{"formula": "missing O atom near the interface of a GeO2 film on Ge(001)", "case": "1.9 Å into the amorphous GeO2 from interface 1, total charge 0, reaction: Ge-Ge + HF → Ge-F + H-Ge", "xc": "hybrid DFT (HSE06)", "remark": "one path at one site in one model; the products have a lower arrangement; not checked against measurements", "energy of the final state relative to the neutral site alone and HF in the gas [eV]": 0.37}